DFT results

When the aqueous cleavage of the Nb-O bond of NbO(OH)2-ONbO(OH)2 (a cluster model of Nb2O5) by HF with H3O⁺ (3 further explicit waters, etchant at 1 mol/L, its parts already together, a path on which the metal first binds the new group) is calculated with PBE0-D3(BJ)/SMD//B3LYP-D4 (remark: this method missed its lab check; the metal has fewer neighbors than in many solids, so may react far more easily than its film; the metal may hold too few waters; ωB97M-V's barriers on metals are below measured ones; forms with a further bridge, which can be much lower, were left out), the ΔG‡(25 °C, largest rise from reactants or any earlier minimum) is 28.6 kJ/mol and the log10 of the reaction rate per bond in 1/s from the Eyring equation at 25 °C with the preassociated etchant complex at 1 M is 7.8. We ran RPBE ΔSCF on r2SCAN+rVV10 geometries on a C atom (bonded to 3 H and Si; one of 3 alike) of intact adsorbed SiMe3(OEt) on bare Mo(110) (coverage 0.89 per nm²) (remark: not checked against measurements; the hole is probably overscreened in this small cell; a charge-transfer final state, so the main line may lie higher) and found that its core-level C 1s binding-energy shift (relative to C bonded to 3 H and Si in gaseous SiMe3(OEt), after adding the adsorbate-free surface's work function) is 0.06 eV. When the gas-phase silylation Rh(hfac)(CO)2 + SiH4 → Rh(SiH3)(CO)2 + Hhfac (Hhfac: hexafluoroacetylacetone (enol), hfac: hexafluoroacetylacetonate) is calculated with PBE0-D3(BJ)//ωB97X-D3(BJ) (remark: not checked against measurements; DFT didn't confirm the whole path; the saddle lies below the separated products; a lower saddle may exist; part of the path wasn't followed, so the barrier may be higher), the 298 K enthalpy of the transition structure on the singlet PES relative to infinitely separated reactants is 93.3 kJ/mol. We ran RPBE on the Σ19 (32-50) twin boundary in WC-type WC (remark: not checked against measurements) and found that its separation work is 3.80 J/m^2. We ran r2SCAN on antipolar orthorhombic (Pbca) ZrO2 with C on 3.12% of the cation sites (stress-free, one quasi-random Zr31CO64 cell) (remark: not checked against measurements) and found that its min(apc, bpc, cpc) is 5.055 Å, its intermediate pseudocubic lattice constant is 5.103 Å and its maximum pseudocubic lattice parameter is 5.267 Å. We ran HSE06-D3(BJ)//r2SCAN+rVV10 on the reaction Si2H6(g) + H* → SiH3* + SiH4(g) (exchange with a surface group; the molecule's Si atom gives one of its own H atoms to the leaving group, and takes the surface's) at a surface Si atom on hydrogen-covered silicon (001) 2×1 surface (surface cell area 2.36 nm²) (remark: not checked against measurements) and found that its adsorption energy of the reactant before it reacts (negative values mean binding) is -0.53 eV, its E_rxn (separated products vs. separated reactants) is -0.39 eV, its energy change from separated reactants to products still adsorbed on the surface is -0.59 eV and its ΔE_des of the gaseous product is 0.20 eV. When the reaction Si-O + HF → Si-F + H-O of one molecule with one Si-O bond in amorphous Si2N2O (at one 1.61 Å bond picked as typical, with the attacked Si bonded to 3 O and 1 N, and the leaving O to 2 Si at an angle of 122° to the bond) is calculated with r2SCAN on r2SCAN+rVV10 geometries (remark: not checked against measurements; a learned potential made the glass), the initial-state energy (molecule next to the bond) referenced to the free gas and the bare glass is -0.22 eV. When triethylaluminium adsorbed on a full inhibitor layer of aniline (bound by aniline → C6H6N* + ½ H2; 2.0 per nm²) on W (110), bare (1.48 nm² surface unit cell) is calculated with transition-state theory on r2SCAN+rVV10 (remark: not checked against measurements; the inhibitors move aside, over an unknown barrier; with estimated vibrations), the Arrhenius parameter Ea of molecular desorption at 250 °C is 2.12 eV, the log10 of the desorption prefactor of the molecularly adsorbed species in s⁻¹ at 250 °C is 20.4, the common logarithm of k_des in s⁻¹ for the molecularly adsorbed species leaving intact at 150 °C is -4.8, the common logarithm of k_des in s⁻¹ for the molecularly adsorbed species leaving intact at 250 °C is 0.1 and the common logarithm of k_des in s⁻¹ for the molecularly adsorbed species leaving intact at 350 °C is 3.3. We ran ωB97M-V//ωB97X-D3(BJ) on the gas-phase dissociative ionization e⁻ + Mo(cod) → Mo + cod⁺ + 2 e⁻ (cod: 1,5-cyclooctadiene) (remark: not checked against measurements) and found that its thermochemical threshold at 0 K is 10.10 eV. We ran harmonic transition-state theory on rev-vdW-DF2 on CH3NC(CH2)NCH2* dissociation to CH3NC(CH2)NCH* + H* at the (10-11) surface of ruthenium (remark: this method missed its lab check on barriers) and found that its decadic logarithm of the forward rate coefficient in s⁻¹ at 200 °C is 9.6, its decadic logarithm of the forward rate coefficient in s⁻¹ at 300 °C is 10.2, its decadic logarithm of the forward rate coefficient in s⁻¹ at 400 °C is 10.7 and its log₁₀(k_−1/s⁻¹), reverse step, per site with θ = 1 for each reacting adsorbate, T = 300 °C is 6.5. We ran HSE06-D3(BJ)//r2SCAN+rVV10 on the reaction Ru(EtCp)* + H2 → RuH* + EtCpH on methylated amorphous SiO2 (a model of SiOCH), with 2.8 Si-CH3 and 1.4 OH per nm², carrying the product of O-H* + Ru(EtCp)2 → O-Ru(EtCp)* + EtCpH (1.45 nm² surface unit cell) (remark: not checked against measurements; a lower path may exist; a spin crossing wasn't calculated; one patch of a glass that a learned potential made; the precursor's own reaction is doubtful; the slab may have a lower form) and found that its reaction barrier from the adsorbed state is 1.90 eV and its saddle-point energy relative to the isolated reactants is 1.37 eV. We ran r2SCAN on an O atom (neighbours Zn at 1.89 Å (which has 4 O), Zn at 1.94 Å (4 O), In at 2.02 Å (6 O); 3.25 Å from the defect) at an O vacancy holding one H (charge -1; as H on metal; the missing O was bonded to 2 In and 1 Ga; nearest metals Ga at 1.7 Å, In at 2.1 Å, Zn at 2.7 Å, In at 3.4 Å and Zn at 3.5 Å) in amorphous In-Ga-Zn oxide (In:Ga:Zn = 4:2:3) (remark: such values missed their lab check; a learned potential made the glass; it may ionize in a larger cell; metals trap two of the electrons, and in HSE06 such forms are almost never as stable as charge +1; includes a lasting rearrangement of the glass) and found that its C_Q(¹⁷O) is 4.28 MHz and its ηQ is 0.63. We ran r2SCAN on r2SCAN+rVV10 geometries on an O atom (bonded to C and Ta; one of 5 alike) of gaseous pentamethoxotantalum (Ta(OMe)5) (isolated gas-phase molecule) and found that its ground-state q_Bader(O) is -1.18 e, its atoms-in-molecules (AIM) charge on O with the core vacancy present and its charge counted is -0.68 e and its CLS_max − CLS_min for O 1s over like atoms (initial state) is 0.36 eV. We ran r2SCAN+rVV10 on isopropoxodimethylaluminium adsorbed on a full inhibitor layer of acetylacetone (enol) (bound by Hacac + OH* → C5H7O2* + H2O; 3.6 per nm²), less one molecule per cell, on non-crystalline Al2O3 with 7.2 surface OH groups per square nanometer (1.11 nm² surface unit cell) (remark: a better pose may have been missed; one patch of a glass that a learned potential made; the slab has a lower form) and found that its minimum Al(molecule)–O(surface) distance is 1.85 Å, its height of the precursor Al atom above the topmost heavy atom of the undisturbed layer is -2.0 Å and its net molecular charge in the adsorbed state (Bader partitioning) is 0.03 e. When Pca2_1 Hf0.5Zr0.5O2:(Al,Y) with 6.25% Al and 6.25% Y on the cation sublattice and 3.12% charge-compensating V_O on the O sublattice (stress-free, one Hf14Zr14Al2Y2O62 SQS, monodomain, 1 = long axis, 3 = polarization direction with fluorite as the nonpolar reference) is calculated with LDA (remark: not checked against measurements), the C11 is 334 GPa, the C22 is 387 GPa, the C33 is 362 GPa, the C23 is 135 GPa, the C13 is 124 GPa and the C12 is 161 GPa. We ran HISS on Cl_O in amorphous Ga-Zn oxide (Ga:Zn = 2:1) (site: O, original bonds: O–Ga 1.84 Å, O–Ga 1.88 Å, O–Zn 1.96 Å) (remark: a learned potential made the glass; not checked against measurements; one site in one model) and found that its O-vacancy filling reaction energy vs. ½Cl2 (q_empty = 0, q_filled = +1, EF at CBM, favorable below zero) is -1.26 eV and its O-vacancy filling reaction energy vs. ½Cl2 (q_empty = +2, q_filled = +1, EF at CBM, favorable below zero) is -3.20 eV. We ran r2SCAN with half a core hole on a hydroxyl's O at interstitial H (charge +1) in amorphous indium gallium zinc oxide with an atomic ratio of In:Ga:Zn = 4:1:1 (remark: such values missed their lab check; a learned potential made the glass; some sites aren't minima in HSE06; some sites include a lasting rearrangement of the glass) and found that its mean O K-edge absorption onset over 16 sites (cross-section threshold 0.25 Mb, 1 eV broadening, calibrated to the measured ZnO peak) is 533.23 eV, its O K-edge XANES onset energy (minimum across 16 sites, 0.25 Mb cross-section criterion, 1 eV broadening, energy scale aligned with the measured ZnO peak) is 532.54 eV, its O K-edge onset (σ = 0.25 Mb, 1 eV broadening, calibrated to expt. ZnO peak, max. of 16 sites) is 534.26 eV, its 1σ dispersion in the onset position of the oxygen K absorption edge over 16 sites is 0.41 eV, its ⟨E_onset⟩ of the O K edge (mean of 3 sites coordinated to 2 In, σ_abs = 0.25 Mb, broadening 1 eV, aligned to exp. ZnO peak) is 532.92 eV and its mean O K-edge onset energy of the 5 sites coordinated by 2 In and 1 Zn (at a cross section of 0.25 Mb, 1 eV broadening, aligned to the experimental ZnO peak) is 533.13 eV. When the reaction [C2H5O]* + MoO2Cl2 → Cl* + [C2H5O]MoO2Cl at a full inhibitor layer of ethanol (bound by EtOH + OH* → C2H5O* + H2O; 5.9 per nm²) on non-crystalline HfO2 with 6.7 surface OH groups per square nanometer (1.19 nm² surface unit cell) is calculated with HSE06-D3(BJ)//r2SCAN+rVV10 (remark: not checked against measurements; from a constrained structure, not a true saddle; one patch of a glass that a learned potential made; the constraint may raise the top), the saddle-point energy relative to the isolated reactants is -0.37 eV and the reaction barrier from the adsorbed state is 0.36 eV. We ran r2SCAN+rVV10 on one Ne atom in Si3N4 glass (static, min.-energy site, 1 cell, d(center–nearest atom) = 2.35 Å in pristine glass, min. contact d(Ne···N) = 2.45 Å) (remark: a learned potential made the glass) and found that its harmonic wavenumber ν̃ of the highest-frequency guest mode in a rigid glass matrix is 290 1/cm, its 2nd largest harmonic wavenumber of the guest species with the host immobilized is 210 1/cm and its ω_harm of the guest (3rd highest mode, fixed host) is 150 1/cm. We ran optB88-vdW//rev-vdW-DF2 on the (331) surface of CoSi2 in Fm-3m (outer planes as cut: Si/Si/Co/Si at depths of 0.0/0.6/0.9/1.2 Å) (remark: not checked against measurements) and found that its surface energy (at mid-range chemical potentials) is 1.91 J/m^2. We ran ωB97M-V/C-PCM//B3LYP-D4 with no outer waters and a literature proton hydration energy on the acid–base equilibrium [Hf(OH)(H2O)7]³⁺ ⇌ H⁺ + [Hf(OH)2(H2O)6]²⁺ in aqueous medium (remark: the same calculation in ωB97M-V/SMD missed its lab check) and found that its −log Ka at 25 °C is -8.8. When the reaction La-O + H2O → La-OH + H-O of one molecule with one La-O bond in LaAlO3 glass (at one typical 2.5 Å bond of the attacked LaO8 unit, leaving-group O attached to 1 Al and 3 La, its other bonds at 92°, 98° and 104° to this one) is calculated with transition-state theory on r2SCAN+rVV10 (remark: not checked against measurements; a learned potential made the glass; other bonds change too; the search is unsure in glasses with a metal; includes the molecule's move from another atom, where it may react more easily; rough, as the saddle's unstable mode wasn't resolved; the attacked bond doesn't fully break; a higher saddle may lie on the way; no tunnelling or back reaction), the log₁₀ of the elementary-step rate constant in s⁻¹ once the molecule has reached the bond, at 400 °C is 6.1 and the log₁₀ of the elementary-step rate constant in s⁻¹ once the molecule has reached the bond, at 900 °C is 8.9. We ran LDA on polar orthorhombic (Pca2_1) Hf0.5Zr0.5O2, Ge on 3.12% of cation sites, uncompensated O vacancies on 3.12% of O sites (zero stress, single Zr16Hf15GeO62 SQS cell, homogeneous polarization switching with polar and spacer layers interchanged) (remark: not checked against measurements) and found that its energy difference between the reversed and initial states at fixed dopant positions is -0.5 meV per formula unit and its spontaneous polarisation along c, taken as half the switched charge is 53.0 μC/cm². When the second transition state in the aqueous cleavage of the Si-C bond of Si(OH)2F-CH2SiH3 (a cluster model of SiC or SiCO) by water (3 further explicit waters, in pure water, associative path; at this point: Si-C breaks and 3 H transfers) is calculated with B3LYP-D4/C-PCM, the Si–C(leaving group) distance is 2.137 Å and the imag. freq. (abs. value) is 1203 1/cm.